{"compound": "Ta3Mo", "space_group": "Cmcm", "system": "on the lattice of V3Mo", "method": "TPSS", "average DOS within approximately ±0.2 eV of the Fermi level [states/eV per atom]": 0.753}
{"compound": "Al2Pt4ScY", "space_group": "P-6m2", "method": "HSE", "remark": "doubtful: it includes the strain energy of another functional's geometry", "E_form [eV per atom]": -1.34}
{"compound": "ordered Cd0.5Zn0.5Ga3", "space_group": "P4/mmm", "method": "GGA-PBEsol", "V/N [Å³ per atom]": 17.8}
{"compound": "Pt", "system": "+3% axial strain along [111] at fixed cross-section", "method": "GGA-PBEsol", "product of resistivity and electron mean free path in the ab plane [10⁻¹⁶ Ω m²]": 3.428, "c-axis resistivity–mean free path product [10⁻¹⁶ Ω m²]": 3.850, "strain energy [meV atom⁻¹]": 15.05, "longitudinal stress in uniaxial tension (+) or compression (−) [GPa]": 10.22}